DFT results

CV2 (space group P-3m1), F substituting for C, 1 in 9 / r²SCAN / substitution energy: -0.20 eV
ilmenite CdSnO3 (space group R-3), Al substituting for Cd, 1 in 8 / PBEsol / substitution energy: -2.73 eV
GeMg₂O₄ (space group Fd3̄m), Cd atom occupying a Ge lattice site (Cd(Ge)), 1-in-8 replacement / optPBE-vdW / substitution energy: 6.05 eV
CoNi7Si2Ge2 (space group Pm), Al substituting for Si (next to 10 Ni), 1 in 4 / LDA (remark: doubtful: it includes the strain energy of another functional's geometry) / substitution energy: 0.16 eV
ScGa2AlN4 (space group Cmmm), Ge substituting for Ga, 1 in 8 / AM05 (remark: doubtful: it includes the strain energy of another functional's geometry) / substitution energy: 1.17 eV
ZnAl5S8 (space group F-43m), Cl substituting for S (next to 3 Al and 1 Zn), 1 in 32 / WC (remark: doubtful: it includes the strain energy of another functional's geometry) / substitution energy: 0.49 eV
Ba₂O₄Ti (space group P2₁/c), Gd atom occupying a Ti lattice site (Gd(Ti)), 1-in-4 replacement / PBEsol / substitution energy: 3.45 eV
orthorhombic CuGeO₃ (space group Pmma), Pt atom occupying a Ge lattice site (Pt(Ge)), 1-in-8 replacement / PET-OMat-S+D3(BJ) (machine-learned potential) (remark: not the ground state) / substitution energy: 5.98 eV
CoAg (space group P3m1), Cu substituting for Ag (site 1 of 2), 1 in 18 / PET-OMat-S (machine-learned potential) / substitution energy: -0.16 eV
Al₂As₃In₆P₅ (space group P1), Fe atom occupying an Al lattice site (Fe(Al)) (next to 2 As and 2 P), 1-in-4 replacement / rMS-RPBEl (remark: doubtful: it includes the strain energy of another functional's geometry) / substitution energy: 2.08 eV
AuCo₄Ti (space group F4̄3m), Cu atom occupying an Au lattice site (Cu(Au)), 1-in-4 replacement / PBEsol / substitution energy: 0.40 eV
CHf₂N (space group I4₁/amd), S atom occupying a N lattice site (S(N)), 1-in-8 replacement / r²SCAN (remark: doubtful) / substitution energy: 2.31 eV
Al₂Y₈Zn (space group P1̄), Lu atom occupying an Y lattice site (Lu(Y)) (next to 2 Al, 10 Y and 1 Zn), 1-in-24 replacement / BLYP (remark: doubtful: it includes the strain energy of another functional's geometry) / substitution energy: 0.12 eV
BaLaAu2Zn2 (space group P-3m1), Al substituting for Zn, 1 in 8 / HSE06 / substitution energy: -0.10 eV
In2AlAs3 (space group P63mc), Sn substituting for In (site 1 of 2), 1 in 16 / SevenNet-0 (machine-learned potential) / substitution energy: 0.43 eV
Ti3Sn (space group Pm-3m), Cu substituting for Ti, 1 in 24 / PET-OMat-S (machine-learned potential) / substitution energy: 0.30 eV
CrMnPd₆ (space group P4/mmm), Sb atom occupying a Cr lattice site (Sb(Cr)), 1-in-4 replacement / PET-OMat-S (machine-learned potential) / substitution energy: -1.23 eV
La2CuO4 (space group Cmce), P substituting for O (6-fold site), 1 in 16 / SevenNet-0 (machine-learned potential) / substitution energy: 3.74 eV
In2Al2PSb3 (space group Pm), Si substituting for Sb (site 1 of 3), 1 in 12 / mBEEF (remark: doubtful: it includes the strain energy of another functional's geometry) / substitution energy: 0.80 eV
BaCaS₃Zn (space group Cmcm), Hg atom occupying a Zn lattice site (Hg(Zn)), 1-in-6 replacement / HSE06 / substitution energy: 1.53 eV
MgCu2SiS2Se2 (space group C2), As substituting for S, 1 in 8 / AM05 (remark: doubtful: it includes the strain energy of another functional's geometry) / substitution energy: 1.74 eV
K₈Na₃Tl₁₃ (space group R3̄m), Sr atom occupying a K lattice site (Sr(K)) (12-fold site), 1-in-8 replacement / rMS-RPBEl (remark: doubtful: it includes the strain energy of another functional's geometry) / substitution energy: -0.44 eV
Ga₂SeTe₂ (space group Cc), Cl atom occupying a Se lattice site (Cl(Se)), 1-in-6 replacement / r2SCAN+D3(BJ)-ATM / substitution energy: 0.17 eV
tau4-Al₃FeSi₂ (space group Pbcn), Ge atom occupying an Al lattice site (Ge(Al)) (10-fold site), 1-in-12 replacement / SevenNet-l3i5 (machine-learned potential) / substitution energy: 0.69 eV